DFT results

phenol adsorbed on bare Rh(111), coverage 1.01 per nm², intact by r²SCAN+rVV10 → closest bonding distance of adsorbate C to surface Rh 2.15 angstrom, largest Δd(C-C) on adsorption 0.074 angstrom, largest C-O bond length change upon adsorption 0.013 angstrom, largest O-H bond length change upon adsorption 0.012 angstrom